First-principles data

[r²SCAN] CNZr₂ (#194): shear elastic modulus = 126 GPa, Young's modulus = 320 GPa
[r²SCAN] Pt2Al3 (P-3m1), (01-11) surface: E_vac − E_F = 4.41 eV
[evGW0 from r2SCAN] pyrochlore Y2Ge2O7 (Fd-3m): minimum direct band gap (evGW0) = 6.25 eV
[r2SCAN+rVV10] Hg₂Mo₂O₇ (#2): shear elastic modulus = 29 GPa, Young's modulus = 75 GPa